Calculated properties

amorphous indium gallium oxide with an atomic In:Ga ratio of 1:5, Ga atom (with a share of the trapped electrons; neighbours O at 1.85, 1.89 and 1.91 Å; nearest metal Ga at 2.39 Å; 1.63 Å from the defect) at an O vacancy holding one H (charge -1; as H on metal; the missing O was bonded to 1 In and 2 Ga; nearest metals Ga at 1.4 Å, Ga at 1.6 Å, In at 2.4 Å, Ga at 2.9 Å and Ga at 3.4 Å)
functional: HSE06 on r²SCAN geometries
remark: such values missed their lab check; a learned potential made the glass; metals trap two of the electrons, and in HSE06 such forms are almost never as stable as charge +1
quadrupole interaction constant C_Q of the ⁷¹Ga nucleus: -19.8 MHz
quadrupolar asymmetry: 0.86

amorphous In-Ga-Zn oxide (In:Ga:Zn = 1:3:6), Ga atom (neighbours O at 1.80, 1.80 and 1.83 Å; H at 1.69 Å; nearest metal Ga at 3.04 Å; 1.69 Å from the defect) at an O vacancy holding two H (charge +2; as one H on metal and a hydroxyl; the missing O was bonded to 2 Ga and 1 Zn; nearest metals Ga at 1.8 Å, Ga at 1.9 Å, Zn at 2.6 Å, Zn at 3.2 Å and Ga at 3.4 Å)
functional: HSE06 on r²SCAN geometries
remark: such values missed their lab check; a learned potential made the glass
quadrupole interaction constant C_Q of the ⁷¹Ga nucleus: 17.8 MHz
quadrupolar asymmetry: 0.31

amorphous mixed oxide of indium, gallium and zinc in the atomic proportions 2:1:2, Ga atom (bonded to 4 O; to 5 O without the defect; 2.88 Å from the defect) at an O vacancy holding two H (charge +2; as one H on metal and a hydroxyl; the missing O was bonded to 3 In and 1 Zn; nearest metals Zn at 1.9 Å, In at 2.1 Å, In at 2.2 Å, Ga at 3.7 Å and In at 3.8 Å)
functional: DFT (r2SCAN)
remark: such values missed their lab check; a learned potential made the glass
quadrupole interaction constant C_Q of the ⁷¹Ga nucleus: 22.2 MHz
quadrupolar asymmetry: 0.83

amorphous Ga2O3, Ga atom (bonded to 4 O and 1 H; to 4 O without the defect; 1.70 Å from the defect) at an O vacancy holding one H (charge +1; as H on metal; the missing O was bonded to 3 Ga; nearest metals Ga at 1.7 Å, Ga at 2.1 Å, Ga at 2.3 Å, Ga at 3.3 Å and Ga at 3.3 Å)
functional: DFT (r2SCAN)
remark: such values missed their lab check; a learned potential made the glass
quadrupole interaction constant C_Q of the ⁷¹Ga nucleus: 15.3 MHz
quadrupolar asymmetry: 0.69

amorphous mixed oxide of indium, gallium and zinc in the atomic proportions 2:3:1, Ga atom (bonded to 4 O at 1.83 to 1.93 Å) (the higher in coupling of 2 such), defect-free quenched configuration #4
functional: DFT (r2SCAN)
remark: such values missed their lab check; a learned potential made the glass
quadrupole interaction constant C_Q of the ⁷¹Ga nucleus: 17.0 MHz
quadrupolar asymmetry: 0.60

amorphous indium gallium oxide with an atomic In:Ga ratio of 1:2, Ga atom (bonded to 4 O at 1.80 to 1.92 Å), defect-free quenched configuration #4
functional: DFT (r2SCAN)
remark: such values missed their lab check; a learned potential made the glass
quadrupole interaction constant C_Q of the ⁷¹Ga nucleus: -30.9 MHz
quadrupolar asymmetry: 0.88

amorphous gallium zinc oxide with an atomic Ga:Zn ratio of 5:1, Ga atom (bonded to 4 O; 3.05 Å from the defect) at an O vacancy with two H 2.7 and 4.2 Å away (charge +2; as one H on metal and a hydroxyl; the missing O was bonded to 3 Ga; the metals nearest to the vacant site are Ga at 2.0 Å, Ga at 2.1 Å, Ga at 2.4 Å, Ga at 2.8 Å and Ga at 3.4 Å)
functional: LAK on r²SCAN geometries
remark: such values missed their lab check; a learned potential made the glass; the sign means little, as η is near 1
quadrupole interaction constant C_Q of the ⁷¹Ga nucleus: -22.3 MHz

amorphous In-Ga-Zn oxide (In:Ga:Zn = 3:2:1), Ga atom (bonded to 4 O; 3.89 Å from the defect) at interstitial H (charge -1; as H on metal; nearest metals In at 1.8 Å, In at 2.2 Å, Ga at 3.0 Å, Zn at 3.6 Å and In at 3.7 Å)
functional: LAK on r²SCAN geometries
remark: such values missed their lab check; a learned potential made the glass; usually not the lowest form at this charge; includes a lasting rearrangement of the glass
quadrupole interaction constant C_Q of the ⁷¹Ga nucleus: 23.6 MHz

amorphous mixed oxide of indium, gallium and zinc in the atomic proportions 1:4:1, Ga atom (bonded to 4 O; 3.77 Å from the defect) at an O vacancy (charge 0; the missing O was bonded to 1 Ga and 2 Zn; nearest metals Zn at 1.5 Å, Ga at 1.7 Å, Zn at 1.9 Å, Ga at 3.2 Å and In at 3.6 Å)
functional: HSE06 on r²SCAN geometries
remark: such values missed their lab check; a learned potential made the glass; includes a lasting rearrangement of the glass; the sign means little, as η is near 1
quadrupole interaction constant C_Q of the ⁷¹Ga nucleus: -25.3 MHz

amorphous indium gallium oxide with an atomic In:Ga ratio of 1:1, Ga atom (bonded to 4 O; 3.45 Å from the defect) at interstitial H (charge -1; as a hydroxyl; nearest metals Ga at 2.3 Å, Ga at 2.6 Å, In at 2.6 Å, In at 2.9 Å and Ga at 3.1 Å)
functional: DFT (r2SCAN)
remark: such values missed their lab check; a learned potential made the glass; metals trap two of the electrons, and in HSE06 such forms are almost never as stable as charge +1; includes a lasting rearrangement of the glass
quadrupole interaction constant C_Q of the ⁷¹Ga nucleus: -10.9 MHz
quadrupolar asymmetry: 0.47

amorphous mixed oxide of indium, gallium and zinc in the atomic proportions 4:1:1, Ga atom (bonded to 5 O; 3.86 Å from the defect) at interstitial H (charge -1; as a hydroxyl; nearest metals In at 2.6 Å, In at 2.6 Å, In at 2.7 Å, Ga at 3.1 Å and In at 3.1 Å)
functional: LAK on r²SCAN geometries
remark: such values missed their lab check; a learned potential made the glass; metals trap two of the electrons, and in HSE06 such forms are almost never as stable as charge +1; includes a lasting rearrangement of the glass
quadrupole interaction constant C_Q of the ⁷¹Ga nucleus: 16.8 MHz

amorphous gallium zinc oxide with an atomic Ga:Zn ratio of 1:1, Ga atom (bonded to 5 O at 1.85 to 1.99 Å), defect-free quenched configuration #3
functional: DFT (r2SCAN)
remark: such values missed their lab check; a learned potential made the glass
quadrupole interaction constant C_Q of the ⁷¹Ga nucleus: -8.2 MHz
quadrupolar asymmetry: 0.65